Li$_2$TaNbO$_6$ in R-3 by PBE (remark: doubtful: it includes the strain energy of another functional's geometry) => E$_f$ -2.6 eV atom⁻¹
Ba2CoNiO5 in P4/mmm by PBE => E$_f$ -1.7 eV atom⁻¹